Formula  System  Method  Partial charge of the reacting Cu atom at the transition state from Bader analysis [e]  Partial charge of the reacting C atom at the transition state from Bader analysis [e]  Partial charge of the reacting H atom at the transition state from Bader analysis [e]
clean Cu(111)  reaction Mo(MeCp)(CO)2(NO) → C8H6MoNO3* + H* (by C-H scission; Mo(MeCp)(CO)2(NO) = dicarbonyl(methylcyclopentadienyl)(nitrosyl)molybdenum), 0.88 nm² surface unit cell  r2SCAN+rVV10  0.18  -0.33  -0.10